Simulation summary

At the rMS-RPBEl level, a neutral Ni vacancy (site 1 of 3) in Ca2Ni4CuGe3 (space group P-4m2) (30-atom cell, from the pure elements) (remark: doubtful: it includes the strain energy of another functional's geometry) shows a ΔE_f of 0.9 eV.

At the DFT-HSE06 level, CdHg₂SeTe₂ (space group C2) shows a unit-cell parameter a of 7.706 angstrom, a lattice parameter b of 4.935 angstrom, a c-axis lattice parameter of 10.37 angstrom, a crystallographic density D_x of 7.180 g/cc, a nearest-neighbor distance averaged over all atoms of 2.604 angstrom and an average distance from Cd to its 4 nearest neighbors of 2.870 angstrom.